DFT results

1. B20 NiSi, +2.4% uniaxial strain along [001], other dimensions held: PET-OMat-S (machine-learned potential) energy relative to the unstrained cell 4.164 meV/atom, uniaxial stress, positive in tension 4.711 GPa
2. orthorhombic NiFe (space group Fmmm), +2% uniaxial strain along [100]: SevenNet-0 (machine-learned potential) energy relative to the unstrained cell 1.646 meV/atom, uniaxial stress, positive in tension 2.235 GPa
3. cubic HfPtSi (space group F-43m), -1% biaxial strain in the (110) plane: PBE energy relative to the unstrained cell 3.351 meV/atom, mean in-plane stress, positive in tension -2.853 GPa
4. monoclinic PbGe5 (space group C2/m), +3% uniaxial strain along [100]: PBEsol (remark: doubtful) energy relative to the unstrained cell 5.502 meV/atom
5. orthorhombic Ni3Cu3Sn2 (space group Pmm2), -1.2% biaxial strain in the (001) plane: PET-OMat-S (machine-learned potential) energy relative to the unstrained cell 2.093 meV/atom, mean in-plane stress, positive in tension -2.151 GPa
6. trigonal BaSi2 (space group P-3m1), -4.5% biaxial strain in the (0001) plane: PET-MAD-S 1.6 (machine-learned potential) energy relative to the unstrained cell 38.85 meV/atom, mean in-plane stress, positive in tension -6.220 GPa
7. orthorhombic ZnInAlO4 (space group Imma), -4.5% uniaxial strain along [010]: PBEsol energy relative to the unstrained cell 14.73 meV/atom, uniaxial stress, positive in tension -9.497 GPa
8. cubic CaCl2 (space group Fm-3m), +3% biaxial strain in the (001) plane, other dimensions held: PBEsol energy relative to the unstrained cell 14.16 meV/atom, mean in-plane stress, positive in tension 2.927 GPa